First-principles data

DD-PBE0 gives Cl_O in low-density a-InGaZnO4 (5.53 g/cm³) (O site, first-shell In at 2.14, 2.18, 2.25 and 2.26 Å in the undefected cell) (remark: a learned potential made the glass; not checked against measurements; one site in one model; one of its charges may have a lower form; the ion has left its site, so it's more like an interstitial near a neutral vacancy) a trap depth E_c − E_t (+/-) of -0.16 eV.